Q: What does r²SCAN+rVV10 give for a single Cu adatom on the Cu_0.75Ge_0.25 surface alloy on Cu(111) (alloyed in the top layer only) (remark: the added element's arrangement is assumed)?
A: The nearest Cu neighbor distance in the transition-state geometry of the most favorable hop is 2.28 Å, the height above the topmost atom of the clean surface at the saddle point of the lowest-barrier hop is 1.59 Å, the Bader charge at the saddle point of the lowest-barrier hop is 0.06 e and the adatom spin moment magnitude (Hirshfeld) at the lowest-barrier hopping saddle point is 0.00 Bohr magnetons.

Task: estimate the r²SCAN+rVV10 result for the reaction SiHCl3(g) → SiHCl2* + Cl* (dissociative adsorption) at two neighbouring top atoms (bare Si and bare Si) on otherwise H-covered 4H-SiC(0001) (0.98 nm² cell).
Answer: Si-Si bond length of the newly formed bond in the product 2.46 Å and bond distance of the new Cl-Si bond in the product state 2.07 Å

Task: estimate the transition-state theory on rev-vdW-DF2 result for a single Mo adatom on diamond(111), with one H on each top C atom (remark: the same calculation in r2SCAN+rVV10 missed its lab check on barriers; the adatom is metastable, as it's lower once it enters or rearranges the surface; it has partly or wholly broken a bond of the surface; the prefactor is assumed, and may be tenfold off).
Answer: jump rate per path along the easiest diffusion direction at 25 °C 4.2e-18 s⁻¹, jump rate per path along the easiest diffusion direction at 100 °C 6.1e-12 s⁻¹, jump rate per path along the easiest diffusion direction at 250 °C 6.9e-05 s⁻¹ and jump rate per path along the easiest diffusion direction at 400 °C 0.61 s⁻¹

Q: What does HSE06 hybrid DFT give for a C interstitial in CuAu-ordered Ga$_{0.5}$Al$_{0.5}$As (atomically ordered alloy) (remark: a lower state may be missing; a charge may not be stable; this method missed its lab check)?
A: The (0/-) level relative to the valence band maximum is 1.22 eV, the (0/-) level's depth below the conduction band minimum is 0.62 eV, the (-/2-) level relative to the valence band maximum is 1.45 eV and the (-/2-) level's depth below the conduction band minimum is 0.39 eV.

Q: What does rev-vdW-DF2 give for Ti(cyclo[CCHCHCHCHCH]) adsorbed on Si-terminated C49-TiSi2(021) (axes a < c < b) (remark: this method missed its lab check)?
A: The formation energy with Ti(s), CH$_4$(g) and H$_2$(g) as reference states is 4.51 eV.

Q: What does HISS give for V_O + S near the interface of a-HfO$_2$ on a-In$_2$O$_3$ (0.6 angstroms inside the In$_2$O$_3$ (amorphous) from interface 1) (remark: one site in one model; shallow levels aren't counted; the passivant doesn't stay bonded at the defect; includes a wider rearrangement of the stack)?
A: The thermodynamically stable charge state with E$_F$ at the valence band maximum of amorphous In$_2$O$_3$ is 4 e and the stable defect charge for the Fermi level at the bottom of the conduction band of amorphous In$_2$O$_3$ is 0.00 e.

Q: What does PBE0-D3(BJ)//ωB97X-D3(BJ) give for the gas-phase dissociative electron attachment e⁻ + NbO(OH)3 → NbO(OH)2⁻ + OH (remark: not checked against measurements)?
A: The 0 K thermochemical threshold energy is 4.18 eV.

Q: What does ωB97M-V/SMD//B3LYP-D4 with 12 explicit outer waters plus a DLPNO-CCSD(T) correction found without them give for the aqueous equilibrium [Ga(C2H3N3)(H2O)5]³⁺ ⇌ [Ga(C2H3N3)(OH)(H2O)4]²⁺ + H⁺ (ligand, in any protonation state: 1,2,4-triazole) (remark: the same calculation in ωB97M-V/SMD missed its lab check; the method's mean absolute error on like measurements is 1.9 log units)?
A: The acid dissociation constant (pKa) at 25 °C is 4.4.

Task: estimate the r²SCAN+rVV10 result for a surface Si atom (bonded to 4 Ni and Si, and to Sn of the adsorbate; 0.1 Å above the adsorbate-free surface's top heavy atom) beside reacted SnCl4 (split into Cl2Sn (on Ni and Si) and 2 × Cl (on Si)) on clean NiSi(010) (Pnma setting, b the shortest axis) (coverage 0.89 × 10¹⁴ cm⁻²) (remark: the thin slab distorts; the surface is metastable, as it has a lower form; other products may be lower).
Answer: min. Si-Ni bond distance 2.36 Å, d$_{max}$(Si–Ni) 2.57 Å, bond distance R(Si–Si) 2.48 Å and interatomic distance of the Si-Sn bond (substrate to adsorbate) 2.68 Å

Q: What does rev-vdW-DF2//r²SCAN+rVV10 give for H$_2$S adsorbed at the fluorinated (10$\bar{1}$0) face of wurtzite ZnO, 11.9 F per square nanometre (non-dissociative adsorption, θ = 0.75 nm⁻²) (remark: not checked against measurements; the surface is metastable, as it has a lower form; a bond of the surface opens)?
A: The energy of adsorption, negative when adsorption is favorable is -0.83 eV.

Task: estimate the HSE06 hybrid DFT result for vanadium on the Hf site in monoclinic hafnium oxide (No. 14) (spin magnetic moments of 1 and 2 μB in charge states 0 and -1, respectively) (remark: such values missed their lab check).
Answer: 0 K emission peak width (FWHM) for capture of a CBM electron by the 0 charge state 0.61 eV

Task: estimate the HSE06 + Boltzmann transport with a constant mean free path result for Hf$_4$Al$_3$ (No. 191) (relaxed using the r2SCAN functional) (remark: not checked against measurements).
Answer: transverse Lorentz-force magnetoresistance Δρ/ρ (mean over three axes, B × MFP = 100 T nm) 2.0 %, transverse Lorentz-force magnetoresistance Δρ/ρ (mean over three axes, B × MFP = 1000 T nm) 43 %, orbital Δρ/ρ (B ∥ I, three-axis average, Bℓ = 100 T nm) 0.69 % and orbital Δρ/ρ (B ∥ I, three-axis average, Bℓ = 1000 T nm) 21 %

Task: estimate the HSE06 hybrid DFT result for Zn on the Ga site in β-gallium oxide (charge 0, spin 1/2, on the Ga site with 4 O at a mean 1.84 Å, about Cs symmetry, nucleus: O with 1 Zn at 2.02 Å and 2 Ga at 2.04 to 2.05 Å, with the most spin).
Answer: oxygen-17 hyperfine interaction tensor eigenvalue closest to zero 76.4 MHz, intermediate-magnitude principal value of the ¹⁷O hyperfine tensor 77.0 MHz, oxygen-17 hyperfine interaction tensor eigenvalue farthest from zero -310 MHz and core-polarisation term of the isotropic ¹⁷O HFCC 111 MHz

Q: What does r²SCAN+rVV10 give for MgO:Be (rock salt, 4 Be_Mg in 16 f.u.) (one quasi-random atomic arrangement, (001) film strained -2% along both in-plane directions, symmetry P1, pseudo-cubic axes ordered a ≤ b) (remark: not checked against measurements; includes local shifts around the defects)?
A: The mean polar off-centring of magnesium along the a axis is 0.035 Å, the average Mg polar off-centering along b is 0.040 Å, the average polar displacement of Mg along c is 0.086 Å and the P$_{ionic}$ from formal oxidation states is 50.5 μC cm⁻².

Task: estimate the B2GP-PLYP-D3(BJ)//ωB97X-D3(BJ) result for the gas-phase ion-pair formation e⁻ + SiF2(NEtMe) → SiF2⁻ + NEtMe⁺ (rearranged) + e⁻ (remark: not checked against measurements).
Answer: 0 K thermochemical threshold energy 6.98 eV

Task: estimate the transition-state theory on ωB97M-V//PBE0-D3(BJ) result for the gas-phase reaction TiMe4 + HF → TiMe3F + CH4 (remark: not checked against measurements; the reactants first form a complex; the barrier from the reactants' complex may be much higher).
Answer: lg(k′/s⁻¹) at 200 °C and 100 Pa coreactant partial pressure, pseudo-first-order 3.8, lg(k′/s⁻¹) at 300 °C and 100 Pa coreactant partial pressure, pseudo-first-order 3.7 and lg(k′/s⁻¹) at 400 °C and 100 Pa coreactant partial pressure, pseudo-first-order 3.6

Q: What does r2SCAN meta-GGA give for one added water molecule (whole or as two hydroxyls) in amorphous In-Zn oxide (In:Zn = 1:5) (at a site beside a void where it rests at charge 0 as two hydroxyls, with O bonded to Zn at 2.03 Å, Zn at 2.07 Å, In at 2.19 Å, and O bonded to Zn at 1.96 Å, Zn at 1.96 Å, Fermi level at the conduction band minimum, against water vapour) (remark: a learned potential made the glass; not checked against measurements, and a related check on crystals missed; without dispersion; one site in one model)?
A: The E$_f$ (q = 0) is -1.38 eV.

Q: What does transition-state theory on HSE06-D3(BJ)//r²SCAN+rVV10 with a ωB97M-V cluster correction give for the etch step (*GeF)(*Si)2SiF + HF(g) → (*GeF)(*Si)SiF2 + *SiH (HF breaking the Si-Si back bond) on Si$_{0.5}$Ge$_{0.5}$(100)-(2×1):F (one F per dimer atom) (1.22 nm² surface cell, reaction at Si breaking its 2.36 Å bond, initial-state bond distances 1.60 Å (F), 2.35 Å (Si), 2.36 Å (Si) and 2.47 Å (Ge)) (remark: r2SCAN+rVV10 missed its lab check on barriers; one random arrangement of the alloy)?
A: The log₁₀ of the barrier-crossing rate (s⁻¹ per free site) from the gas phase at 25 °C and 1 Torr is -17.8, the log₁₀ of the barrier-crossing rate (s⁻¹ per free site) from the gas phase at 250 °C and 1 Torr is -8.8, the log₁₀ of the barrier-crossing rate (s⁻¹ per free site) from the gas phase at 600 °C and 1 Torr is -4.0, the log10 of the rate constant in s⁻¹ for reaction from the adsorbed state at 25 °C is -15.8, the log10 of the rate constant in s⁻¹ for reaction from the adsorbed state at 250 °C is -3.5 and the log10 of the rate constant in s⁻¹ for reaction from the adsorbed state at 600 °C is 3.0.

Q: What does HSE06 hybrid DFT give for amorphous HfO$_2$ sandwiched between W(110) electrodes, with extra oxygen at an areal density of 6.2 atoms/nm² (int. 2) (remark: one small model of the interface; this method failed its lab check)?
A: The Φ$_{Bn}$ = E$_C$(oxide) − E$_F$(metal) is 1.34 eV.

Task: estimate the r²SCAN+rVV10 result for Te-doped monoclinic ZrO$_2$ (P21/c) with 6.25% of cation sites substituted (no applied stress, one SQS realization with cell contents Zr$_{30}$Te$_2$O$_{64}$).
Answer: average Born effective charge of Te 5.42 e, average Born effective charge of Zr 5.33 e and average Born effective charge of O -2.67 e

Task: estimate the harmonic transition-state theory on rev-vdW-DF2 result for the reaction NO* → N* + O* on Mo/N-terminated β-Mo2N(001) (remark: this method missed its lab check on barriers).
Answer: log10(k$_f$/s⁻¹) at 200 °C 10.1, log10(k$_f$/s⁻¹) at 300 °C 10.7, log10(k$_f$/s⁻¹) at 400 °C 11.1 and common logarithm of the rate constant of the back reaction in s⁻¹ per site, at 300 °C and unit coverages -6.0

Task: estimate the B2GP-PLYP-D3(BJ)//ωB97X-D3(BJ) result for gaseous CrO3 (name: chromium trioxide) (remark: not checked against measurements; the double hybrid and the other functionals disagree; an electronic state is unsure).
Answer: vertical ionization energy 15.43 eV

Task: estimate the r2SCAN meta-GGA result for H at an interstitial site in amorphous In-Ga oxide (In:Ga = 2:1 at. ratio) (mean over sites, Fermi level at the conduction band minimum, against ½H$_2$) (remark: a learned potential made the glass; not checked against measurements).
Answer: E$_f$ (q = +1) -1.08 eV and formation energy in charge state -1 (hydride configurations only for charge -1) 1.50 eV

Task: estimate the rev-vdW-DF2 result for AlCl3/W(110), clean surface (coverage 0.88 per nm², intact) (remark: the same calculation in r2SCAN+rVV10 missed its lab check; counts from the monomer, though the vapour can be largely dimers; at best metastable, as a reacted form is lower in r2SCAN+rVV10).
Answer: energy of adsorption, negative when adsorption is favorable -2.45 eV

Task: estimate the HSE06-D3(BJ)//r²SCAN+rVV10 result for the reaction O-SiMe2(NMe2)* + H2O2 → O-SiMe2(OOH)* + HNMe2 (co-reactant's ligand exchange; following O-H* + SiMe2(NMe2)2 → O-SiMe2(NMe2)* + HNMe2; the grafted Si is bonded to one O of the surface) on hydroxylated α-cristobalite SiO$_2$(101) with 4.9 single silanols per nm² (1.63 nm² supercell) (remark: not checked against measurements).
Answer: adsorption energy before reaction (negative if bound) -0.72 eV, energy change on going from the separated reactants to the separated products -0.26 eV, energy of the separated products relative to the separated reactants, at the best site found -0.35 eV, reaction energy from separated reactants to adsorbed products, before desorption -1.28 eV and energy required to desorb the gaseous product 1.01 eV

Q: What does HSE06 ΔSCF on r²SCAN geometries give for Mg on Ga's site next to O on N's site in wurtzite GaN (P63mc) (charge 0, atom: Mg with 3 N at 2.01 to 2.03 Å and 1 O at 2.05 Å, part of the defect) (remark: such values missed their lab check, which had only other elements; the frozen core may make Mg's shifts 10 to 20% too large)?
A: The Mg 2p binding energy minus that of magnesium substituting for gallium in charge state -1 is 0.98 eV.

Task: estimate the r²SCAN+rVV10 result for one Ca atom on free-standing monolayer 1H-MoSe2 with one Se vacancy in the upper face (where it lands from above) (remark: this method missed its lab check).
Answer: height relative to the layer mid-plane (negative below) 2.50 Å

Task: estimate the B2GP-PLYP-D3(BJ)//ωB97X-D3(BJ) result for the process e⁻ + FeH(CO)$_3$ → FeH(CO)$_2$⁻ + CO (DEA, gas phase) (remark: not checked against measurements; the double hybrid and the other functionals disagree).
Answer: 0 K thermochemical threshold energy 0.89 eV

Task: estimate the r²SCAN-D4//ωB97X-D3(BJ) result for the gas-phase dissociative electron attachment e⁻ + Ru(acac)(cod) → Ru(cod)⁻ + acac (acac: acetylacetonato, cod: 1,5-cyclooctadiene) (remark: not checked against measurements).
Answer: 0 K thermochemical threshold energy 4.13 eV

Task: estimate the ωB97M-V without VV10//ωB97X-D3(BJ) result for gaseous SiMe(NMe2)3 (name: tris(dimethylamino)(methyl)silane).
Answer: net dipole moment 0.32 D

Task: estimate the r2SCAN meta-GGA result for Ta at the coincidence interface of Ru(0001) with Ta-terminated WC-type TaN(0001) (areal solute density 1/1.01 nm⁻², commensurate 16:13 surface cells, θ = 13.9°, ε(TaN) = 2.2%, 2.2%) (remark: not checked against measurements; an idealized interface, with no sites tried inside the TaN; the host has moments that may be an artifact; the conductor would break within itself first).
Answer: ΔE$_{seg}$^s, bulk Ru substitutional site → Ru fracture surface (negative if segregation is favored) -0.54 eV

Q: What does ωB97M-V/SMD//B3LYP-D4 with 12 explicit outer waters give for Ga(NO$_3$)(H$_2$O)$_5$²⁺ (aq) (octahedral, singlet, ligand bound by 1 O; ligand, in any protonation state: nitrate)?
A: The combined IAO charge of all outer-sphere H2O molecules is 0.84 e.